First-principles data

stannite-type Cu2ZnGeTe4, Mn substitutional on Ge (Mn_Ge), substituted fraction x = 1/4 | DFT (PBEsol) (remark: doubtful: it includes the strain energy of another functional's geometry) | substitution energy E_sub: 0.16 eV
Ga2Al2P3As [Cmm2] | DFT (PBEsol) | volume: 20.9 Å^3/atom